Crystal & Symmetry & System & Functional & Remark & Result & experiment \\
\hline
sodium hydrogen selenide & P2₁/m, no. 11 & - & DFT-PBEsol & - & E_f -0.58 eV atom⁻¹ & NaHSe (phase not stated): formation enthalpy -27.8 kcal/mol (298 K) \\
Mg₂Y₃Al & P-3m1, no. 164 & - & r2SCAN+rVV10 & - & DOS within ~0.2 eV of E_F 0.861 states/eV per atom & - \\
LaCo₂As₂ & I4/mmm, no. 139 & - & DFT-PBEsol & doubtful & magnetocrystalline anisotropy K per atom (K > 0 for an easy axis) 0.135 meV per atom; MAE per unit volume (positive for easy-axis anisotropy) 1.301 MJ/m³ & - \\
SnTiH₆ & Fm-3m, no. 225 & - & DFT-r2SCAN & - & R at 589 nm 8.664 %; optical constant n at 589 nm 1.790; k at 589 nm 0.234; optical constant n at 193 nm 1.931; k at 193 nm 1.778 & - \\
C7H13Cl2N & P212121 & at 2 GPa & PET-OMAD-S+D3(BJ) (machine-learned potential) & without LO-TO splitting & highest Γ-point phonon frequency 3055 cm-1 & - \\
FeTi₂Ga₂ & P4/mbm, no. 127 & biaxially strained by -3% in the (001) plane & PBEsol+DMFT & - & largest long-lived d-shell local moment in the paramagnetic state 0.887 Bohr magnetons; maximum instantaneous local moment of a d shell 1.974 Bohr magnetons; mass enhancement m*/m 1.844 & - \\
InGe2 & I4/mmm & - & MACE-MPA-0 (machine-learned potential) & doubtful: it relaxed to a cell whose proportions differ from the given one's by over 8% & cell volume per atom 22.4 Å³ per atom & - \\
manganese diboride & P6/mmm, no. 191 & +2.4% [0001] uniaxial strain & DFT-HSE06 & - & net spin moment 0.00 μ_B/atom & unstrained MnB2 (AlB2 type, P6/mmm): saturation moment per atom 0.0833 μB (bulk magnetic measurements) \\
EuNi₂In₂ & C2/m, no. 12 & - & DFT-HSE06 & - & net spin moment 1.41 μ_B/atom & - \\
BeHgZn₃Se₅ & C2, no. 5 & C2 ordered phase, 50% dissimilar pairs & PET-OMat-S (machine-learned potential) & - & cell volume per atom 23.5 Å³ per atom & - \\
MnAl₂Ge & Cmcm, no. 63 & biaxially strained by -1.5% in the (010) plane & SCAN+rVV10 & - & net spin moment 0.22 μ_B/atom & - \\
KGaTe₂ & Cccm, no. 66 & - & TASK & - & direction-averaged hole mass m_h (harmonic mean) 1.048 m₀ & - \\